Sr2H3I in P-3m1, ε_[1-100] = +2%, uniaxial
functional: DFT (PBE)
static dielectric constant: 13.3

TiSnO4 in Pnc2
functional: DFT (PBE)
static dielectric constant: 22.8

2H-SiC in P63mc, at 5 GPa
functional: DFT (PBE)
static dielectric constant: 10.4
lab value: SiC (4H, P63mc) at ambient pressure: static permittivity 10

InAlP2 in P-4m2, +1% (001) biaxial strain
functional: DFT (PBE)
static dielectric constant: 12.3

CaPbF4 in R-3m, -1% biaxial strain in the (0001) plane
functional: DFT (PBEsol)
static dielectric constant: 15.0

TiGeO4 in P21/c, -1.5% uniaxial strain along [100]
functional: DFT (PBEsol)
remark: doubtful
static dielectric constant: 159.5

LiOH in R3m, -4.5% strain along [0001], no Poisson relaxation
functional: DFT (r2SCAN)
static dielectric constant: 7.4

NaAgCl2 in R-3m
functional: DFT (PBE)
static dielectric constant: 10.5

Zn2SSe in P-4m2, +0.75% (110) biaxial strain
functional: DFT (PBE)
static dielectric constant: 10.2

α-CsCl in Pm-3m, +1.5% biaxial strain in the (001) plane
functional: DFT (PBEsol)
static dielectric constant: 9.0
lab value: unstrained CsCl (Pm-3m): static permittivity 7.2 (infrared reflectivity oscillator fit)

C5Si in P3m1, +0.75% (0001) biaxial strain
functional: DFT (PBEsol)
static dielectric constant: 7.9

Cs2FBr in R-3m
functional: DFT (r2SCAN)
static dielectric constant: 7.1

Ba2ZrSnO6 in P4/mmm, +2.4% (001) biaxial strain
functional: DFT (PBEsol)
static dielectric constant: 50.1

K2BaMgP2O8 in P-3m1
functional: DFT (PBEsol)
static dielectric constant: 14.6

InAlO3 in R32, ε_[0001] = +1.5%, uniaxial
functional: DFT (PBEsol)
static dielectric constant: 13.1

AlGa2PAs2 in Imm2
functional: DFT (PBEsol)
remark: doubtful
static dielectric constant: 13.4